First-principles data

r2SCAN+rVV10 with HSE06 band edges predicts that a tin-on-indium substitution (Sn_In) in AgZn₂InTe₄ [I-42m] (optimal growth conditions for forming the defect) has an energy of defect formation with the Fermi level at the gap centre of 0.68 eV.
r2SCAN with HSE06 band edges gives a vacancy on the nitrogen sublattice (V_N) in MgZrN₂ [I4₁/amd] (optimal growth conditions for forming the defect) (remark: further charges may be stable) an energy of defect formation with the Fermi level at the gap centre of -0.56 eV.
r2SCAN predicts that the calcite-type scandium borate(01-12) surface (terminated by a half-occupied layer of O, with a half-occupied layer of BO, a half-occupied layer of O and Sc beneath) has a surface formation energy of 1.13 J/m².
r2SCAN with HSE06 band edges predicts that a fluorine-on-oxygen substitution (F_O) in bismuth indate [Pna2₁] (at (0.17, 0.16, 0.23), Wyckoff 4a) has an emission FWHM at 300 K for hole capture in charge state 0 of 0.66 eV.
r2SCAN+rVV10 with HSE06 band edges gives a nitrogen-on-tellurium substitution (N_Te) in BaAgTeF [P4/nmm] (remark: further charges may be stable) a (-1/0) CTL above the VBM of 0.82 eV and a (-1/0) CTL below the CBM of 1.70 eV.
r2SCAN+rVV10 with HSE06 band edges predicts that carbon in an interstitial position (Cᵢ) in tungstenite (tungsten disulfide) [P6₃/mmc] has a full width at half maximum of the emission band at 300 K for electron capture at charge 0 of 0.39 eV.
r2SCAN predicts that the Nd₂Zn₅Sn(010) surface [Cmcm] (Sn-terminated, with 2 Nd beneath and, on the other side, Zn-terminated, with 2 Zn beneath) has an average surface formation energy of 1.06 J/m² and a mean direction-averaged surface stress (tensile positive) of 0.7 N/m.
r2SCAN with HSE06 band edges predicts that a vacancy on the silicon sublattice (V_Si) in Ca₃Al₂Si₃O₁₂ garnet (remark: further charges may be stable) has a (-4/-3) CTL above the VBM of 4.85 eV and a (-4/-3) CTL below the CBM of 2.21 eV.
r2SCAN gives the La₂Cu₂O₅(001) surface [C2/c] (Cu-terminated, with CuO₂ beneath) a depth of empty surface states below the conduction band minimum of 0.43 eV and a mean in-plane tensile surface stress of 0.6 N/m.
r2SCAN+rVV10 gives the (100) surface of Ag2GeSe2S [Cmc21] (ending in Se over Ag, from the bulk band edges) an E_vac − E_VBM of 5.45 eV.
r2SCAN with HSE06 band edges predicts that a nitrogen-on-oxygen substitution (N_O) in Na₃OCl [Pm-3m] has a (0/+1) CTL above the VBM of 1.18 eV, a (0/+1) CTL below the CBM of 2.40 eV, a (-1/0) CTL above the VBM of 2.96 eV and a (-1/0) CTL below the CBM of 0.62 eV.
HSE06 gives the SCBO(001) surface [I4/mcm] (terminated by a half-occupied layer of Sr, with Cu₂B₂O₆ beneath, from the bulk band edges) an E_vac − E_VBM of 4.27 eV.
r2SCAN+rVV10 with HSE06 band edges gives a nitrogen-on-tellurium substitution (N_Te) in SbAsTeSe₂ [R3m] (optimal growth conditions for forming the defect) an energy of defect formation with the Fermi level at the gap centre of 2.83 eV.
r2SCAN+U gives the cerium niobate(010) surface [C2/c] (terminated by 2 O, with Ce beneath) a sphere-integrated magnetisation of the outermost cerium atoms of 0.94 μ_B.
r2SCAN gives the NaNbS₂(10-10) surface [P6₃/mmc] (terminated by a half-occupied layer of NaNb, with S beneath) a surface formation energy of 1.39 J/m².
r2SCAN+rVV10 with HSE06 band edges gives a fluorine-on-sulfur substitution (F_S) in barium hexathiohypodiphosphate [P2₁/c] (site 4e, (x, y, z) = (0.14, 0.21, 0.96), μ limit with the lowest defect E_form) (remark: further charges may be stable) an energy of defect formation with the Fermi level at the gap centre of 1.44 eV.